DFT results

When GeSn2Si3N8 [Pm] is calculated with r2SCAN, the ⟨ε_∞⟩ is 4.701 and the directionally averaged long-wavelength refractive index is 2.168. When ordered BaZr0.5Ti0.5O3 [Fm-3m, No. 225] is calculated with PBEsol, the ⟨ε_∞⟩ is 5.681, the directionally averaged long-wavelength refractive index is 2.384 and the Δn (n_e − n_o) is 0.000. When CaF2 [Fm-3m] is calculated with PBE, the ⟨ε_∞⟩ is 2.264, the directionally averaged long-wavelength refractive index is 1.505 and the Δn (n_e − n_o) is 0.000. Measurements on it find an electronic permittivity of 2.04 and a refractive index of 1.43 (typical value). Measurements on CaF2 (Fm-3m) find a size of the birefringence of 0.0025 (evaporated film, from columnar microstructure, optic axis normal to film). We ran PBEsol on CsCl-type cesium bromide and found that its ⟨ε_∞⟩ is 3.183, its directionally averaged long-wavelength refractive index is 1.784 and its Δn (n_e − n_o) is 0.000. Experimentally, it has an electronic permittivity of 2.87 and a refractive index of 1.66 (typical value). We ran PBEsol on ScAl2InO6 [R3, No. 146] and found that its ⟨ε_∞⟩ is 4.123, its directionally averaged long-wavelength refractive index is 2.030 and its Δn (n_e − n_o) is -0.071. When ordered Ba0.5Sr0.5ZrO3 [Imm2, No. 44] is calculated with PBEsol, the ⟨ε_∞⟩ is 4.812 and the directionally averaged long-wavelength refractive index is 2.194. When Cs2Rb3KBr6 [Cmmm, No. 65] is calculated with PBE, the ⟨ε_∞⟩ is 2.859 and the directionally averaged long-wavelength refractive index is 1.691. When Ba2F2BrI [P4mm, No. 99] is calculated with r2SCAN, the ⟨ε_∞⟩ is 3.230, the directionally averaged long-wavelength refractive index is 1.797 and the Δn (n_e − n_o) is -0.036. When Mg2AlNbO6 [R3, No. 146] is calculated with PBE, the ⟨ε_∞⟩ is 3.974. We ran PBEsol on ordered AlP0.25As0.75 [Amm2, No. 38] (remark: doubtful) and found that its ⟨ε_∞⟩ is 9.237 and its directionally averaged long-wavelength refractive index is 3.039. When ordered Na0.5Li0.5YS2 [C2/m, No. 12] is calculated with PBEsol, the ⟨ε_∞⟩ is 5.730 and the directionally averaged long-wavelength refractive index is 2.394. We ran r2SCAN+D3(BJ) on ordered Sc0.5Ga0.5YN2 [Pm, No. 6] and found that its ⟨ε_∞⟩ is 6.306 and its directionally averaged long-wavelength refractive index is 2.511. We ran PBE on Ga3ScAl2N6 [P31m] and found that its ⟨ε_∞⟩ is 5.662 and its directionally averaged long-wavelength refractive index is 2.380. When MgZnIn4S8 [F-43m] is calculated with PBE, the ⟨ε_∞⟩ is 6.818, the directionally averaged long-wavelength refractive index is 2.611 and the Δn (n_e − n_o) is 0.000. We ran PBEsol on ordered Ge0.5Si0.5O2 [P2, No. 3] and found that its ⟨ε_∞⟩ is 2.816 and its directionally averaged long-wavelength refractive index is 1.678. We ran PBEsol on HfTiO4 [I41/a] and found that its ⟨ε_∞⟩ is 5.859, its directionally averaged long-wavelength refractive index is 2.421 and its Δn (n_e − n_o) is -0.195. When HfTiO4 (orthorhombic, Pbcn) is measured, the refractive index is 2.08 (film, at 550 nm, as deposited, XPS Hf:Ti 0.48:0.52).